Within B3LYP-D4/C-PCM, the first transition state in the aqueous cleavage of the B-N bond of B(OH)2-NHSiH3 (a cluster model of SiBN) by OH⁻ (3 further explicit waters, etchant at 1 mol/L, associative path; at this point: B-O forms and H transfer) is found to have a B(central)–N(leaving) bond length of 1.478 angstrom, an absolute value of the imaginary frequency of 262 cm⁻¹, a B-O distance (forming bond) of 1.881 angstrom and a ∠(incoming group···central atom–leaving group) of 105 deg.
Within B3LYP-D4/C-PCM, the third transition state in the aqueous cleavage of the B-N bond of B(OH)2-NHB(NH2)2 (a cluster model of boron nitride) by H3PO4 (3 further explicit waters, etchant at 1 mol/L, associative path; at this point: B-N breaks) is found to have a B(central)–N(leaving) bond length of 2.004 angstrom and an absolute value of the imaginary frequency of 254 cm⁻¹.
Within B3LYP-D4/C-PCM, the third transition state in the aqueous cleavage of the B-N bond of B(OH)2-NHBH2 (a cluster model of boron nitride) by HF with H3O⁺ (3 further explicit waters, etchant at 1 mol/L, its parts already together, associative path; at this point: H transfer) is found to have a B(central)–N(leaving) bond length of 1.574 angstrom and an absolute value of the imaginary frequency of 1005 cm⁻¹.
Within B3LYP-D4/C-PCM, INT2 for B–N cleavage by HF in the SiBN cluster model B(OH)₂-NHSiH₃ in aqueous solution (3 further explicit waters, etchant at 1 mol/L, associative path; at this point: adduct) is found to have a B(central)–N(leaving) bond length of 1.618 angstrom, an internuclear separation R(B–F) of the new bond of 1.433 angstrom and an angle between the newly formed bond and the leaving-group bond of 105 deg.
the reactant complex of the gas-phase ligand exchange Ru(Me-amd)2(CO)2 + BH3 → RuH(Me-amd)(CO)2 + BH2N(C(CH3)(NCH3))(CH3) (singlet; Me-amd: N,N'-dimethylacetamidinate) was studied in ωB97X-D3(BJ), where its boron–nitrogen distance for the bond that the reaction forms equals 1.64 angstrom and its boron-nitrogen bond order from Mayer analysis for the bond that the reaction forms equals 0.67.
the first transition state in the aqueous cleavage of the B-N bond of B(OH)2-NHBH2 (a cluster model of boron nitride) by water (helped by H3PO4) (3 further explicit waters, etchant at 1 mol/L, associative path; at this point: B-O forms) was studied in B3LYP-D4/C-PCM, where its B(central)–N(leaving) bond length equals 1.473 angstrom, its absolute value of the imaginary frequency equals 219 cm⁻¹, its B-O distance (forming bond) equals 1.990 angstrom and its ∠(incoming group···central atom–leaving group) equals 99 deg.
Within B3LYP-D4/C-PCM, water-solvated B(OH)₂-NHB(NH₂)₂ (before any attack on the bond shown by the dash) is found to have a B(central)–N(leaving) bond length of 1.423 angstrom.
the second transition state in the aqueous cleavage of the B-N bond of B(OH)2-NHBH2 (a cluster model of boron nitride) by water (helped by H3PO4) (3 further explicit waters, etchant at 1 mol/L, associative path; at this point: 2 H transfers) was studied in B3LYP-D4/C-PCM, where its B(central)–N(leaving) bond length equals 1.589 angstrom and its absolute value of the imaginary frequency equals 1044 cm⁻¹.
Within ωB97X-D3(BJ), the transition state of the gas-phase ligand exchange Mo(N(CH3)2)4 + BH3 → MoH(N(CH3)2)3 + BH2N(CH3)2 (triplet path, step 2 of 2) is found to have a boron–nitrogen distance for the bond that the reaction forms of 1.47 angstrom and a boron-nitrogen bond order from Mayer analysis for the bond that the reaction forms of 1.04.
Within B3LYP-D4/C-PCM, the third intermediate in the aqueous cleavage of the B-N bond of B(OH)2-NHB(NH2)2 (a cluster model of boron nitride) by F⁻ (3 further explicit waters, etchant at 1 mol/L, associative path; at this point: adduct) is found to have a B(central)–N(leaving) bond length of 1.686 angstrom, an internuclear separation R(B–F) of the new bond of 1.463 angstrom and an angle between the newly formed bond and the leaving-group bond of 100 deg.
Within B3LYP-D4/C-PCM, the first transition state in the aqueous cleavage of the B-N bond of B(OH)2-NHB(NH2)2 (a cluster model of boron nitride) by water (3 further explicit waters, in pure water, associative path; at this point: B-O forms) is found to have a B(central)–N(leaving) bond length of 1.464 angstrom, an absolute value of the imaginary frequency of 195 cm⁻¹, a B-O distance (forming bond) of 1.873 angstrom and a ∠(incoming group···central atom–leaving group) of 106 deg.
water-solvated B(OH)₂-NHSiH₃ (before any attack on the bond shown by the dash) was studied in B3LYP-D4/C-PCM, where its B(central)–N(leaving) bond length equals 1.428 angstrom.